DFT results

Within r²SCAN+rVV10, one He atom in low-density a-SiO2 (guest stationary in the most stable position of one cell, its centre 3.04 Å from the nearest atom of the empty glass, nearest guest–host pair He–O at 3.04 Å) (remark: the glass is a bond-switching model) is found to have a harmonic wavenumber of the guest with the glass held still (highest mode) of 110 cm-1.